According to PBE, Al3Ga2ScN6 (C2/m, No. 12) (remark: doubtful: it includes the strain energy of another functional's geometry) has an energy of mixing from ScAlN2 and GaAlN2 in the R-3m structure of 1.675 meV/atom.